Computed values

With TASK, we obtain for P_Si + H near the 4H-SiC/SiO₂ interface (polar faces) (5.8 Å from the SiO₂/4H-SiC(0001) Si-face interface (interface 1), on the 4H-SiC side) (remark: one site in one model; a metastable level in HSE06; the passivant doesn't stay bonded at the defect; the same calculation in HSE06 missed its lab check) a +2/+1 CTL referenced to the 4H-SiC VBM of 1.86 eV and a +1/0 CTL referenced to the 4H-SiC VBM of 0.37 eV.
Calculations on C at an interstitial site near the interface between (0001)-oriented 4H-SiC and its Al₂O₃ overlayer (depth 1.1 Å in a-Al₂O₃ from interface 1 with the Si face (0001) of 4H-SiC, bonding 1Al+2O (charge +2) and 3Al+1O (charge -2)) with HISS (remark: one site in one model; a metastable level in HSE06; includes a wider rearrangement of the stack; its depth differs with its charge; the same calculation in HSE06 missed its lab check) yield a 0/-1 CTL referenced to the 4H-SiC VBM of 2.90 eV.